Computed values

Compound	Space group	Theory	Electron effective mass [m_e]
Li<sub>3</sub>Ag(NO<sub>3</sub>)<sub>4</sub>	R32	r²SCAN	2.70
LiAcC$_2$N$_4$	#11	r²SCAN	1.30
V$_2$BaO$_5$	#59	r2SCAN+U	3.10
SmPrK$_2$S$_4$	#10	r2SCAN+rVV10	0.59
Ba$_{10}$N$_5$ClF$_4$	#166	r²SCAN	0.80
Nd$_2$(C$_2$O$_4$)$_3$·6H$_2$O	#2	r2SCAN+rVV10	14.00
C24H28B2N16O2Sr	P-1	r2SCAN+rVV10	7.60
Cu2S	P43212	r²SCAN	0.29